Computed values

## InGaZnO₄ in the amorphous phase, O atom (bonded to 2 Ga and 1 Zn; 3.84 Å from the defect) at interstitial H (charge -1; as a hydroxyl; nearest metals Zn at 2.3 Å, Zn at 2.5 Å, Zn at 2.6 Å, In at 2.7 Å and Ga at 3.3 Å)
LAK on r2SCAN geometries results
remark: such values missed their lab check; a learned potential made the glass; it may ionize in a larger cell; metals trap two of the electrons, and in HSE06 such forms are almost never as stable as charge +1
¹⁷O QCC (C_Q): 5.26 MHz

## α-cristobalite SiO2(101) with 4.9 F per nm², etch step (*O)2SiF2 + COF2(g) → (*O)SiF3 + *OCOF (COF2 breaking the Si-O back bond; once the site has reacted with 1 HF), 1.63 nm² cell
r2SCAN+rVV10 results
zero-point contribution to the activation barrier measured from the adsorbed reactant: -0.01 eV
zero-point correction to the barrier measured from the separated reactants: 0.01 eV
ΔE_ZPE of adsorption into the pre-reaction state: 0.02 eV
change in zero-point energy from the separated reactants to the product: 0.05 eV